Computed values

| crystal | case | functional | remark | isotropic ²⁹Si hyperfine coupling a [MHz] | axial ²⁹Si hyperfine coupling b (A∥ = a + 2b) [MHz] |
|---|---|---|---|---|---|
| Si | boron at an interstitial site, charge 0, spin 1/2, about Cs symmetry, nucleus: Si with 4 Si at 2.33 to 2.36 Å, 3.26 Å from the atom with the most spin | DD-PBE0 on HSE06 geometries | this charge is never the stable one; the isotropic part lacks core polarization | -68.0 | -16.6 |